aluminum arsenide (AlAs) by DFT-PBEsol → mean lattice thermal conductivity at 300 K 74.72 W/(m K), mean lattice thermal conductivity at 300 K with a single isotope of each element 74.72 W/(m K); vs measured: thermal conductivity = 91 W/(m K) (zincblende, 298 K)
bismuth oxysulfide (Bi2O2S) (P-3m1, No. 164) by PET-OMAD-S (machine-learned potential) → bulk modulus 102 GPa
InZrN2 (P4/mmm, No. 123), 1/1 SL by DFT (r2SCAN) → volume 13 Å³/atom
cubic BAs (F-43m), +3% biaxial strain in the (001) plane, other dimensions held by DFT (r2SCAN) → hole mass (harmonic mean over directions) 0.206 m_e, energy relative to the unstrained cell 24.94 meV/atom, mean in-plane stress, positive in tension 9.470 GPa